Ba4Ga6Al8SiGe (space group I-42m) | PBEsol | energy of mixing from Ba2Ga3Al4Ge and Ba2Ga3Al4Si in the P-4m2 structure: -0.390 meV/atom